Calculated properties

Within DFT-r2SCAN, substitutional B on the C site in CoFeCaC2 in #119 (10% B doping) is found to have a N(E) within ~0.4 eV of E_F of 0.394 states/eV per atom.

NbNa3Se4(001) in #217 (18.4 Å slab) was studied in DFT-PBEsol, where its specific surface energy equals 0.23 J m⁻².

Au3Ca2Sr in #123 was studied in DFT-PBEsol, where its E_form equals -0.72 eV atom⁻¹.

PdAl2 in Fm-3m was studied in MS-PBEl (remark: doubtful), where its N(E) within ~0.4 eV of E_F equals 0.337 states/eV per atom.